Calculated properties

When Co$_2$F$_5$ [P$\bar{1}$, No. 2] is calculated with r²SCAN+U, the number of 3d electrons per cobalt atom in filled states is 6.9, the occupied Co 3d band center relative to the valence band maximum is -3.77 eV, the number of 2p electrons per fluorine atom in filled states is 5.7 and the occupied F 2p band center relative to the valence band maximum is -3.90 eV.